WGe2 (Pnma, orthorhombic), (210) facet by DFT-r2SCAN => surface energy 1.9 J/m²
ZrPdGe (Pnma), (210) surface by DFT-r2SCAN => surface energy 1.6 J/m²
SiSeS (P2_1/c, monoclinic) by HSE06+D3 => calculated band gap 3.5 eV
Tb3GaO6 (Cmc21), (110) surface by DFT-r2SCAN => surface energy 1.1 J/m²
BeSc2Si3 (Fmmm, orthorhombic) by anisotropic Eliashberg theory in r²SCAN => superconducting temperature by anisotropic Eliashberg theory in r2SCAN, with any correction for spin-orbit coupling 0.0 K
ScZn2SbO6 (R3, rhombohedral), temperature: 300, mass of: Zn, mass: 24.3 by Boltzmann equation in PET-MAD, on a structure that the potential relaxed and DFT didn't, with Zn's mass set to 24.3 => share of the lattice thermal conductivity that is tunnelling between modes at 300 K by the Boltzmann equation in a learned potential, with one element's mass changed 9.05 %, share of the heat-carrying phonons' scattering that is by four-phonon collisions at 300 K by the Boltzmann equation in a learned potential, with one element's mass changed 14.3 %, free path beyond which half of the heat is carried at 300 K by the Boltzmann equation in a learned potential, with one element's mass changed 28.5 nm, lattice thermal conductivity along a at 300 K by the Boltzmann equation in a learned potential, with one element's mass changed 5.82 W/(m K), lattice thermal conductivity along b at 300 K by the Boltzmann equation in a learned potential, with one element's mass changed 5.82 W/(m K), lattice thermal conductivity along c at 300 K by the Boltzmann equation in a learned potential, with one element's mass changed 5.68 W/(m K)
dolomite-type SrSn(BO3)2 (R-3) by DFT-HSE06 => lattice thermal conductivity in its best direction at 300 K by the Boltzmann equation in HSE06 8.95 W/(m K)
ordered In1.5Ga0.5O3 (R-3, rhombohedral) by r²SCAN+rVV10 => electrons' distance to the next band at their edge 4.08 eV, holes' least distance to the next band, among the states near their edge 0.00 eV, hole mass in the lightest direction 2.60 mₑ, hole mass in the heaviest direction 3.64 mₑ, distance from the holes' edge to the other spin's 0.00 eV, holes' distance to the next band at their edge 0.16 eV
MgZnTeSe (R3m) by strained cells' levels (r²SCAN, without spin-orbit coupling) => electrons' deformation potential 5.1 eV
V2AgO6 (P-1, triclinic) by r²SCAN+U => net moment 0.0 μB per atom
Al9Rh3Nd2 (Cmcm, orthorhombic), (310) facet by DFT-r2SCAN => surface energy 1.6 J/m²
Al8Fe4Tb (I4/mmm, tetragonal) by DFT-r2SCAN (remark: 4f moments left out) => net moment 0.5 μB per atom
Ga16Pd3Y4 (P4/mmm, tetragonal), (001) facet by DFT-r2SCAN => surface energy 1.0 J/m²
Mo7Zr (P4/mmm, tetragonal), (201) facet by DFT-PBEsol => surface energy 3.1 J/m²
InCsO2 (P6_3/mmc, hexagonal) by DFT-r2SCAN => bulk modulus 95 GPa
tetragonal perovskite VPbO3 by r²SCAN+U => energy of formation -2.1 eV per atom